Computed values

diamond cubic Si (Fd-3m), As on Si's site next to interstitial Si, net spin 0 μB at charge +1 and 1 μB at charge 0
functional: DFT-r2SCAN
remark: it has rearranged away from the named sites; such energies were too low in their lab check
vertical optical emission energy, conduction band to defect, charge +1 before capture: 0.36 eV
E_abs for hole photoemission to the valence band from q = +1 (vertical): 0.41 eV

α-germanium, Li_{i} center, q = +1
functional: HSE06 (partly with r2SCAN force constants) + T-matrix
remark: not checked against measurements
lowest phonon resonance frequency (sharp or broad resonance) in the scattering phase shifts: 3.8 THz